First-principles data

We ran r²SCAN ΔSCF on the complex formed by Al replacing Zn and Li replacing Zn in B4 ZnO (charge 0, atom: O with 1 Al at 1.76 Å, 2 Zn at 1.99 Å and 1 Li at 2.10 Å, 1.8 Å from the defect) (remark: such values missed their lab check) and found that its O 1s BE shift vs. pristine crystal is 0.16 eV, its initial-state contribution to the O 1s core-level shift relative to the perfect crystal is -0.26 eV and its final-state contribution to the O 1s core-level shift relative to the perfect crystal is 0.42 eV.

When the Σ33 (441)[1-10] symmetric tilt grain boundary in bcc Mo is calculated with LAK + Landauer transport (remark: the same calculation in r2SCAN missed its lab check), the RA product is 0.877 fΩ m², the average electron reflection coefficient is 49.8 % and the area-normalised Landauer conductance, G/A is 0.5673 ×10¹⁵ S/m².